DFT results

Ti in the core of a Σ7 (0001) twist GB in hexagonal close-packed Ru, on Ru sites, solute coverage 2.26 atoms/nm² / r²SCAN (remark: the solute changed the boundary's structure) / shortest Ti-Ru distance: 2.49 Å / Bader charge of the Ti solute: 1.45 e / expansion normal to the boundary, relative to the clean one: 0.04 Å